Calculated properties

Q: What does PET-OMat-S (machine-learned potential) give for a neutral Ni antisite on the Pt site in Ni3Pt (Cmmm, #65) (Ni-rich limit, 32-atom supercell)?
A: The energy of formation is 0.09 eV.

Q: What does DFT-HSE06 give for a neutral Ca vacancy (site 1 of 2) in SnZrCa2N4 (P2/m, #10) (32-site supercell, all Δμ = 0 relative to the elemental phases) (remark: doubtful: it includes the strain energy of another functional's geometry)?
A: The energy of formation is 6.29 eV.

Task: estimate the DFT (LDA) result for a neutral P antisite on the Ga site in Al4Ga3P7 (R3, #146) (28-site supercell, all Δμ = 0 relative to the elemental phases) (remark: doubtful: it includes the strain energy of another functional's geometry).
Answer: energy of formation 2.63 eV

Task: estimate the DFT-PBEsol result for a neutral O interstitial in HfBi2SrO6 (R3, #146) (30-site supercell, all Δμ = 0 relative to the elemental phases).
Answer: energy of formation 0.47 eV

Task: estimate the DFT-HSE06 result for a neutral Au vacancy (next to 10 Au and 2 Ti) in Au8Ti (I4/mmm, #139) (Au-rich limit, 27-atom supercell) (remark: doubtful: it includes the strain energy of another functional's geometry).
Answer: energy of formation 0.83 eV

Task: estimate the r²SCAN+D3(BJ) result for neutral interstitial H in LaSrNaBr6 (P3, #143) (27-site supercell, all Δμ = 0 relative to the elemental phases).
Answer: energy of formation 2.25 eV

Q: What does DFT-r2SCAN give for a neutral N vacancy (next to 4 Hf and 2 Zr) in NbZrHf2N4 (P4/mmm, #123) (32-site supercell, all Δμ = 0 relative to the elemental phases) (remark: doubtful)?
A: The energy of formation is 3.55 eV.

Task: estimate the DFT-HSE06 result for a neutral In vacancy (site 2 of 7) in In7GaAs6Sb2 (Pm) (32-atom cell, from the pure elements) (remark: doubtful: it includes the strain energy of another functional's geometry).
Answer: energy of formation 3.35 eV

Task: estimate the DFT-HSE06 result for a neutral Ta antisite on the Ga site in Ga3Ta2Hf3 (P-31m, #162) (48-site supercell, all Δμ = 0 relative to the elemental phases) (remark: doubtful: it includes the strain energy of another functional's geometry).
Answer: energy of formation 2.27 eV

Task: estimate the r²SCAN+rVV10 result for a neutral Sn vacancy (site 1 of 5) in Sn7Ge2Si7 (P2) (32-atom cell, from the pure elements) (remark: doubtful: it includes the strain energy of another functional's geometry).
Answer: energy of formation 2.09 eV

Q: What does r²SCAN+D3(BJ)-ATM give for a neutral In vacancy (site 1 of 2) in Al3In4Sb7 (Imm2, #44) (28-site supercell, all Δμ = 0 relative to the elemental phases) (remark: doubtful)?
A: The energy of formation is 2.99 eV.

Task: estimate the DFT-r2SCAN result for a neutral Ni antisite on the Ti site in CuNi3Ti2 (P-3m1, #164) (36-site supercell, all Δμ = 0 relative to the elemental phases) (remark: doubtful: a reported test of magnetic order or of stability may not show what is said of it).
Answer: energy of formation 0.25 eV

Task: estimate the OFR2 result for a neutral Zn vacancy (site 6 of 8) in ordered ZnS0.125Se0.5Te0.375 (Pm, #6) (32-site supercell, all Δμ = 0 relative to the elemental phases) (remark: doubtful: it includes the strain energy of another functional's geometry).
Answer: energy of formation 2.93 eV

Task: estimate the DFT (LDA) result for a neutral Mo vacancy in MoNa4N2O2 (P-1, #2) (36-site supercell, all Δμ = 0 relative to the elemental phases) (remark: doubtful: it includes the strain energy of another functional's geometry).
Answer: energy of formation 6.16 eV

Q: What does DFT-HSE06 give for a neutral Ga antisite on the P site (next to 3 B) in GaB3N2P2 (Cm, #8) (32-site supercell, all Δμ = 0 relative to the elemental phases) (remark: doubtful: it includes the strain energy of another functional's geometry)?
A: The energy of formation is 1.45 eV.

Q: What does DFT-HSE06 give for a neutral Ta antisite on the W site in WTa3 (R-3m, #166) (W-rich limit, 32-atom supercell) (remark: doubtful: it includes the strain energy of another functional's geometry)?
A: The energy of formation is 0.01 eV.